## clean ruthenium (0001) surface, reaction C6H9* + H2O → hexyne + OH* at a full inhibitor layer of 3-hexyne (bound by hexyne → C6H9* + ½ H2; 3.2 per nm²), 1.57 nm² supercell
r2SCAN+rVV10 results
remark: this method missed its lab check on layers' densities and losses
final-state energy with products adsorbed, relative to reactants at infinite separation: -0.60 eV
energy of the separated products relative to the separated reactants: 2.18 eV
reaction energy including product desorption, relative to the separated reactants, with the surface annealed: 1.91 eV
by-product desorption energy: 2.78 eV

## MoO(C2H5)Cl2* → MoO(C2H4)Cl2* + H* on Mo(110)
r2SCAN+rVV10//rev-vdW-DF2 results
remark: this method puts whole depositions too far uphill
surface reaction energy ΔE, each adsorbate in its own cell: -0.79 eV